First-principles data

When In₂GaAlTe₄ in I4̄2m is calculated with HSE06, the theoretical VBM–CBM gap is 0.2 eV.
When Sr₂Pt(OH)₂S₂ in C2/m is calculated with r2SCAN, the formation enthalpy is -1.7 eV per atom.
When the (201) surface plane of Al₂O₃ in Pbcn is calculated with r2SCAN, the surface formation energy is 1.7 J m⁻². In experiments on Al2O3 (phase not stated), the mean surface energy is 0.9 J/m².
We ran HSE06 on Hg₅Ga₂Se₈ in P4̄ and found that its average volume per atom is 28 Å³ per atom.
When LiZn₆IO₄F₁₂ in Pmmm is calculated with DD-r2SCANH with spin-orbit coupling, the theoretical VBM–CBM gap is 5.1 eV.
When CaMoTeO₆ in P4̄2₁m is calculated with r2SCAN, the net magnetization is 0.0 μB per atom.
We ran r2SCAN on MnHfTe in P4/nmm and found that its incompressibility is 38 GPa.
When Ca₄GaGe in P4/mmm is calculated with r2SCAN, the formation enthalpy is -0.5 eV per atom.
We ran r2SCAN on Ti₃AsS₃ in P6₃/m and found that its formation enthalpy is -1.4 eV per atom.
When Mg₈Zn₃O₁₁ in R3̄m is calculated with HSE06, the formation enthalpy is -2.4 eV per atom.
When LaRu₃Rh₃As₄ in P6̄m2 is calculated with LDA, the average volume per atom is 15 Å³ per atom.
We ran r2SCAN+rVV10 on Zr₂As in P4/nmm and found that its average volume per atom is 20 Å³ per atom.
When the (011̄2) surface plane of AlMo(PO₄)₃ in R3̄ is calculated with r2SCAN (remark: may be polar), the surface formation energy is 1.2 J m⁻².
We ran r2SCAN on BeAl₄As₄Te in Imm2 and found that its modulus of rigidity is 44 GPa and its Young's modulus is 110 GPa.
When ZrGa2Si in Cmcm is calculated with r2SCAN, the theoretical density is 6.08 g cm⁻³, the formation energy with respect to competing phases is 79 meV atom⁻¹, the atomisation energy per atom is 4.44 eV per atom and the DOS at the Fermi level is 0.47 per eV per atom.
We ran PBEsol on Cr₅B₄ in P4₂/mmc and found that its net magnetization is 0.0 μB per atom.